Simulation summary

With r²SCAN+rVV10, we obtain for BaSnO3(110)/Ba2ZnO3(010), lattice match 2 a work of separation of 0.680 J/m², a shortest distance across of 2.56 Å and an interface dipole of 1.93 eV.